Calculated properties

Cu guest atoms at the symmetric (10-12)[1-210] tilt boundary of hcp Ru, substitutional at Ru site, 5.84 solute atoms/nm²; r2SCAN + Landauer transport (remark: this method missed its lab check on pure metals' clean boundaries; may not be converged); solute-induced increase in specific grain boundary resistance 0.035 fΩ m²; areal resistance 0.579 fΩ m²; ⟨R⟩, average electron reflection probability 50.2 %; specific Landauer conductance (per unit area) 0.8670 ×10¹⁵ S/m²
N interstitial at the asymmetric Σ75 (3 -4 0)/(2 -11 10) grain boundary in bcc Mo (52.2°), stability rank 47 (of 147 sites, from the most stable down) by ML interatomic potential, 0.67 solute atoms per nm² of area; PBEsol + Landauer transport (remark: the same calculation in r2SCAN missed its lab check on pure metals' clean boundaries); solute-induced increase in specific grain boundary resistance 0.052 fΩ m²; areal resistance 0.958 fΩ m²; R̄ (incident from (3 -4 0) grain) 54.2 %; R̄ (incident from (2 -11 10) grain) 53.5 %; specific Landauer conductance (per unit area) 0.5615 ×10¹⁵ S/m²
N-doped Σ9 (221)[1-10] symmetric tilt grain boundary in fcc Cu, interstitial solute, 5.21×10¹⁴ atoms/cm²; LAK + Landauer transport (remark: the same calculation in r2SCAN missed its lab check on pure metals' clean boundaries); solute-induced increase in specific grain boundary resistance 0.55 fΩ m²; areal resistance 0.804 fΩ m²; ⟨R⟩, average electron reflection probability 47.8 %; specific Landauer conductance (per unit area) 0.5943 ×10¹⁵ S/m²
phosphorus on the Al sublattice at the Σ5 (310)[001] symmetric tilt grain boundary in L1₂-ordered Al3Sc, 1.89 solute atoms/nm²; PBEsol + Landauer transport (remark: the same calculation in r2SCAN missed its lab check on pure metals' clean boundaries; may not be converged); solute-induced increase in specific grain boundary resistance 0.33 fΩ m²; areal resistance 2.09 fΩ m²; ⟨R⟩, average electron reflection probability 54.8 %; specific Landauer conductance (per unit area) 0.2626 ×10¹⁵ S/m²
Si substituting for Mo at the asymmetric 60° grain boundary (-9 3 4)/(-5 -1 20) in C11b MoSi2, 3.32 antisites per square nanometer, most stable of the structures examined; r2SCAN + Landauer transport (remark: this method missed its lab check on pure metals' clean boundaries; includes any change in the boundary's own structure; a lower structure may exist; sensitive to the cell, as the crystal has few channels); solute-induced increase in specific grain boundary resistance 7.3 fΩ m²
Ir substituting for Al at the asymmetric 52.2° grain boundary (3 -4 0)/(2 -11 10) (Σ75) in CsCl-type IrAl, lowest arrangement found, 5.95 antisite atoms per nm²; PBEsol + spin-orbit coupling + Landauer transport (remark: the same calculation in r2SCAN missed its lab check on pure metals' clean boundaries; includes any change in the boundary's own structure; may not be converged); solute-induced increase in specific grain boundary resistance -1.07 fΩ m²
symmetric Σ9 (221)[1-10] tilt boundary with Ru-for-Al substitution in RuAl (CsCl prototype), 3.75 solute atoms/nm²; PBEsol + Landauer transport (remark: the same calculation in r2SCAN missed its lab check on pure metals' clean boundaries; may not be converged); solute-induced increase in specific grain boundary resistance 0.587 fΩ m²; areal resistance 1.41 fΩ m²; ⟨R⟩, average electron reflection probability 66.0 %; specific Landauer conductance (per unit area) 0.4691 ×10¹⁵ S/m²
Mg at the Σ11 STGB (boundary plane (113), tilt axis [1-10]) in fcc Ir, substitutional at Ir site, 8.16 solute atoms/nm²; LAK + Landauer transport (remark: the same calculation in r2SCAN missed its lab check on pure metals' clean boundaries; may not be converged); solute-induced increase in specific grain boundary resistance 0.679 fΩ m²; areal resistance 0.977 fΩ m²; ⟨R⟩, average electron reflection probability 66.2 %; specific Landauer conductance (per unit area) 0.6776 ×10¹⁵ S/m²
P substituting for Ni at the (011) twin boundary in MnP-type NiSi, 1.51 solute atoms per nm²; LAK + Landauer transport (remark: the same calculation in r2SCAN missed its lab check on pure metals' clean boundaries; may not be converged); solute-induced increase in specific grain boundary resistance 0.050 fΩ m²; areal resistance 1.94 fΩ m²; ⟨R⟩, average electron reflection probability 52.0 %; specific Landauer conductance (per unit area) 0.2683 ×10¹⁵ S/m²
Ti at the Σ5 (210)[001] symmetric tilt grain boundary of Rh (fcc), substitutional at Rh site, 1.24 solute atoms/nm²; PBEsol + Landauer transport (remark: the same calculation in r2SCAN missed its lab check on pure metals' clean boundaries; may not be converged); solute-induced increase in specific grain boundary resistance 0.060 fΩ m²; areal resistance 0.377 fΩ m²; ⟨R⟩, average electron reflection probability 46.9 %; specific Landauer conductance (per unit area) 1.243 ×10¹⁵ S/m²
interstitial C at the Σ7 (321)[-111] symmetric tilt grain boundary in CsCl-type NiAl, 3.26 solute atoms/nm²; r2SCAN + Landauer transport (remark: this method missed its lab check on pure metals' clean boundaries; may not be converged); solute-induced increase in specific grain boundary resistance 0.103 fΩ m²; areal resistance 0.842 fΩ m²; ⟨R⟩, average electron reflection probability 46.9 %; specific Landauer conductance (per unit area) 0.5565 ×10¹⁵ S/m²
Cl on Si sites of the (131) twin boundary in the C54 polymorph of TiSi2, 1.37 solutes/nm², a < b < c setting; r2SCAN + Landauer transport (remark: this method missed its lab check on pure metals' clean boundaries; may not be converged); solute-induced increase in specific grain boundary resistance 0.010 fΩ m²; areal resistance 1.95 fΩ m²; ⟨R⟩, average electron reflection probability 54.9 %; specific Landauer conductance (per unit area) 0.2816 ×10¹⁵ S/m²
Cu at the Σ5 (310)[001] symmetric tilt grain boundary of Al (fcc), interstitial solute, 0.99×10¹⁴ atoms/cm²; LAK + Landauer transport (remark: the same calculation in r2SCAN missed its lab check on pure metals' clean boundaries; may not be converged); solute-induced increase in specific grain boundary resistance -0.003 fΩ m²; areal resistance 0.348 fΩ m²; ⟨R⟩, average electron reflection probability 32.9 %; specific Landauer conductance (per unit area) 0.9457 ×10¹⁵ S/m²
Co substituting for Al at the (101)[010] symmetric tilt grain boundary in θ-CuAl2, 1.08 solute atoms per nm²; r2SCAN + Landauer transport (remark: this method missed its lab check on pure metals' clean boundaries; a lower structure of the clean boundary exists; what a magnetic solute adds depends strongly on the functional; the functionals differ on the solute's moment; may not be converged); solute-induced increase in specific grain boundary resistance 0.064 fΩ m²; areal resistance 0.732 fΩ m²; ⟨R⟩, average electron reflection probability 41.7 %; specific Landauer conductance (per unit area) 0.5695 ×10¹⁵ S/m²